Simulation summary

Y on Hf's site in HfO2 in Pca21 (net spin 1 μB at charge 0 and 0 μB at charge -1) was studied in r2SCAN meta-GGA (remark: the same atoms are lower as another defect; such values missed their lab check), where its effective phonon frequency ħΩ for charge state 0 in the 0/-1 configuration coordinate diagram equals 19 meV, its E_rel (q = -1, from the q = 0 geometry) equals 0.95 eV, its Huang–Rhys factor in charge state -1, starting from the geometry of charge state 0 equals 27, its effective phonon frequency ħΩ for charge state -1 in the 0/-1 configuration coordinate diagram equals 28 meV and its free-to-bound emission linewidth at 0 K (electron capture in charge state 0) equals 0.53 eV.